Calculations on ordered Sc0.5In0.25Al0.25N (P2/m) with PBEsol yield a Debye temperature from elastic constants of 724.6 K.

As measured, unstrained CdTe (F-43m) has a Debye temperature of 160 K (calorimetric, limit T to 0 K). Calculations on cinnabar CdTe (P3121) (cell parameters taken from HgTe) with PBEsol (remark: doubtful) yield a Debye temperature from elastic constants of 173.3 K.